DFT results

adsorbate-free wurtzite-type ZnO(10-10), surface Zn atom (bonded to 4 O; 1.1 Å below the adsorbate-free surface's top heavy atom) beside the adsorbed product of the step AlMe2* → AlMe* + Me* (earlier: AlMe3 monomer dissociates at its bond to Me), adsorbed at an areal density of 0.75/nm² by PBEsol ΔSCF on r2SCAN+rVV10 geometries (remark: its lab check passed, but had no case like this; the product may have lower forms) -> Zn 2p3/2 chemical shift referenced to the substrate's own Zn 2p3/2 line 0.40 eV